With DFT (PBEsol), we obtain for IrRhZn4Si2 in #187 a ρ(300 K) of 13 uOhm cm.
Calculations on AuTe2S in #8 with DFT (PBEsol) yield a ρ(300 K) of 47 uOhm cm.
With r2SCAN meta-GGA, we obtain for Y2Ga2Se in #166 a ρ(300 K) of 32 uOhm cm.
Calculations on Sr3CaLi2 in #123 (on the lattice of Sr3CaZn2) with DFT (PBEsol) yield a ρ(300 K) of 28 uOhm cm.
With DFT (PBEsol), we obtain for PdNiAgIn2 in #156 (at 8 GPa) a ρ(300 K) of 9 uOhm cm.
With DFT (PBEsol), we obtain for ZrSc in #57 (2 + 2 superlattice) a ρ(300 K) of 104 uOhm cm.
Calculations on Zr4NiSi in #97 with DFT (PBEsol) yield a ρ(300 K) of 107 uOhm cm.
Calculations on LaAu2ZnAl2 in #164 (on the lattice of LaAu2ZnGa2) with DFT (PBEsol) yield a ρ(300 K) of 37 uOhm cm.
With r2SCAN meta-GGA, we obtain for ZnIn2 in #140 (on the lattice of AgIn2) a ρ(300 K) of 15 uOhm cm.
Calculations on MoZn3Ga3 in #166 with r2SCAN meta-GGA (remark: doubtful: the k-mesh, or the interpolation on it, may be too coarse) yield a ρ(300 K) of 49 uOhm cm.
Calculations on Ti2Ru in #123 with DFT (PBEsol) yield a ρ(300 K) of 41 uOhm cm.
Calculations on Hf3TiC2N2 in #123 with DFT (PBEsol) yield a ρ(300 K) of 17 uOhm cm.
Calculations on Sc2PN in #166 with r2SCAN meta-GGA yield a ρ(300 K) of 25 uOhm cm.
Calculations on AgTaCu2 in #187 with DFT (PBEsol) yield a ρ(300 K) of 25 uOhm cm.
Calculations on Hf3NbCN2 in #107 with r2SCAN meta-GGA yield a ρ(300 K) of 43 uOhm cm.
With DFT (PBEsol), we obtain for Mg2Y in #139 a ρ(300 K) of 23 uOhm cm.
With DFT (PBEsol), we obtain for BaZn in Pm-3m a ρ(300 K) of 24 uOhm cm.
Calculations on Ti3W2Al in #123 with r2SCAN meta-GGA yield a ρ(300 K) of 28 uOhm cm.
With DFT (PBEsol), we obtain for Sc2ZrZnCu2Al3 in #38 a ρ(300 K) of 115 uOhm cm.
With DFT (PBEsol), we obtain for Ti6PtIn in #200 a ρ(300 K) of 69 uOhm cm.
Calculations on Ti3W5 in #5 with DFT (PBEsol) yield a ρ(300 K) of 19 uOhm cm.
With DFT (PBEsol), we obtain for Ta2PtAl3 in #166 a ρ(300 K) of 20 uOhm cm.
With r2SCAN meta-GGA, we obtain for AgTaPt2 in Pmm2 a ρ(300 K) of 17 uOhm cm.
With DFT (PBEsol), we obtain for Ag3In in I4/mmm a ρ(300 K) of 5 uOhm cm.